DFT results

Crystal & Space group & Theory & Lattice constant a [Å] & Lattice constant b [Å] & Lattice constant c [Å] & Cell angle α [degrees] & Cell angle β [degrees] & Cell angle γ [degrees] \\
\hline
InHg$_7$S$_6$Cl$_5$ & P-1, #2 & vdW-DF3-opt2 & 7.458 & 10.434 & 13.796 & 108.95 & 105.22 & 93.44 \\